Computed values

Within optB88-vdW//rev-vdW-DF2, the reaction Mo(cyclo[CCHCHCHCHCH])* → Mo* + cyclo[CCHCHCHCHCH]* on Mo/Si-terminated tetragonal MoSi2(110) (remark: the same calculation in rev-vdW-DF2 missed its lab check; DFT didn't follow the whole path) is found to have an E_TS − E_IS, with the adsorbed reactant as initial state of 1.44 eV.
Within r2SCAN+rVV10, Ta/Cu(100) (single adatom, 1.5% biaxial compression) (remark: not checked against measurements; functionals disagree on its spin) is found to have a hopping barrier along the easiest diffusion direction of 0.725 eV and an E_a (exchange mechanism, adatom with surface atom) of 0.808 eV.
Within rev-vdW-DF2, an ordered monolayer of the thiol C11H25NS (R-SH → RS* + ½ H2, R = 11-aminoundecyl) on pristine (111) facet of Ni (Γ = 5.5 molecules nm⁻², 2/cell) (remark: this kind of calculation missed its lab check; such tilts were far too large) is found to have a mean tilt angle θ of the tails relative to the surface normal of 21.5 deg.
Within HSE06 ΔSCF on r2SCAN geometries, a defect pair of a substitutional oxygen impurity at the nitrogen site and a substitutional zirconium impurity at the aluminum site in aluminum nitride (AlN) (charge -2, atom: Zr with 1 O at 2.10 Å and 4 N at 2.14 to 2.94 Å, part of the defect) (remark: such values missed their lab check, which had only other elements) is found to have a ΔE_B(Zr 3d) relative to Zr_Al (q = +1) of -3.53 eV.
Si2Cl6 adsorption on NiSi(111) terminated by both Ni and Si, bearing 1.9 preadsorbed ethylcyclopentadienyl ligands per nm² (1.54 nm² surface supercell) was studied in rev-vdW-DF2, where its net Bader charge of the adsorbate equals -0.04 e, its work function shift upon adsorption equals 0.07 eV and its highest harmonic vibrational frequency of the adsorbate equals 588 cm⁻¹.
InN (space group P63mc) with 2.78% C occupancy of the In sites (8.9×10²⁰ C atoms per cm³) (neutral dopants repeated periodically, r2SCAN lattice constants of the undoped host, site symmetry m (C_s), SOC neglected) was studied in LAK on r2SCAN geometries (remark: not checked against measurements), where its E_F relative to the CB edge (undoped host, rigid bands, equal number of added electrons) equals 1.516 eV and its rigid-band DOS at E_F of the host at the same n-type carrier concentration equals 1.6e+21 per eV per cm³.
The band of the antisymmetric Si-O stretch of O bonded to two Si and Y (one mode per cell) at the reacting site before the step Y-O-H* + HfCl4 → Y-O-HfCl3* + HCl (earlier: YCp3 binds at O-H and loses Cp as CpH, then H2O replaces the grafted group's Cp with OH, releasing CpH (twice)) on α-cristobalite SiO2(101) with a single-silanol density of 4.9 nm⁻² (1.6 nm² supercell) was studied in DFT-PBEsol (remark: not checked against measurements; one OH had gained or lost an atom beforehand, which the equation doesn't show; rough, from few k-points), where its total in-plane IR intensity per cell (both components added) equals 630 km/mol.
Within RPBE, a Si dangling bond (backed by three Si, a centre of the Pb family) near the interface of SiO2/Si0.75Ge0.25(110) strained to Si (0.7 Å into the Si0.75Ge0.25 from interface 2, total charge 0, reaction: Si• + H2 → Si-H + H) (remark: one path at one site in one model; the same calculation in HSE06 missed its lab check) is found to have a reaction energy ΔE_r with non-interacting reactants and non-interacting products of 1.44 eV.
Nb on Ga's site in wurtzite GaN [P63mc] (charge +1, spin 1/2, about C1 symmetry, nucleus: Ga with 4 N at 1.92 to 1.97 Å, 3.24 Å from the atom with the most spin) was studied in DFT-HSE06, where its ⁶⁹Ga quadrupole coupling constant equals 13.3 MHz, its asymmetry of the EFG tensor equals 0.60, its net unpaired spin inside the atomic Voronoi polyhedron equals 0.009 electrons, its l = 0 projected spin population in the atom's PAW sphere equals 0.004 electrons and its PAW-sphere p spin population of the atom equals 0.006 electrons.
H on O's site in a stack of amorphous HfO2 between TiN(001) electrodes (1.8 Å from the electrode's outer plane at interface 1, at a site bonded to 2 Hf + 1 Ti, 8.6×10¹³ per cm²) was studied in DFT-r2SCAN (remark: one site in one model), where its defect-to-electrode electron transfer (Bader charge analysis) equals 0.49, its minimum bond length at the H atom (H–Ti bond) equals 1.920 Å and its q_B(H), the net Bader charge equals -0.64 e.
Within DFT-PBEsol, planar-constrained hexagonal h-ZnO with 8.33% of the cations replaced by Li and 8.33% by B (zero external stress, random alloy modelled by one Zn40Li4B4O48 SQS) (remark: not checked against measurements) is found to have a cell parameter a of 3.347 Å and a c-axis lattice constant of 4.525 Å.
Within rev-vdW-DF2//r2SCAN+rVV10, the reaction Br(g) → Br(surface) on bare Rh(100) following bromine adsorption, 0.9 × 10¹⁴ cm⁻² Br added (surface unit cell of 1.15 nm²) (remark: r2SCAN+rVV10 missed its lab check) is found to have an integral reaction energy at this coverage, averaged from zero coverage of -3.70 eV.
the surface reaction RhH(PF3)2(ads) + H(ads) → Rh(PF3)2(ads) + H2(ads) on Al/Rh-terminated RhAl(110) was studied in RPBE//rev-vdW-DF2 (remark: only an estimate, as no saddle converged), where its E_a relative to separately adsorbed reactants equals 0.30 eV.
Within r2SCAN on HSE06 geometries, a defect pair of a substitutional gallium impurity at the magnesium site and hydrogen at an interstitial site in magnesium oxide (MgO) (charge -1, spin 1/2, about C3v symmetry, nucleus: Mg with 6 O at 2.01 to 2.12 Å, 4.29 Å from the atom with the most spin, mean of 3 alike) (remark: this charge is never the stable one; the isotropic part lacks core polarization) is found to have a ²⁵Mg Fermi contact term a_iso of -7.44 MHz and a b(²⁵Mg) = (A∥ − a)/2 of -0.41 MHz.
Within DFT-HSE06, a substitutional palladium impurity in carbon (C) [Fd-3m] (charge 0, spin 1, about C3v symmetry, nucleus: C with 4 C at 1.52 to 1.55 Å, 3.87 Å from the atom with the most spin, mean of 3 alike) is found to have a smallest-magnitude principal value of the ¹³C hyperfine tensor of 8.97 MHz, a ¹³C hyperfine tensor eigenvalue with the second-largest absolute value of 9.12 MHz, a ¹³C hyperfine principal value A_zz (largest in magnitude) of 12.7 MHz and a core-polarization contribution to the ¹³C isotropic hyperfine coupling constant of -0.98 MHz.
An O atom (bonded to 2 In, 1 Ga and 1 Zn at 1.85 to 2.52 Å) in amorphous multicomponent oxide with In, Ga and Zn cations in a mole ratio of 2:1:3 (quenched sample no. 3, free of defects) was studied in HSE06 on r2SCAN geometries (remark: such values missed their lab check; a learned potential made the glass), where its oxygen-17 quadrupolar coupling C_Q equals -3.84 MHz.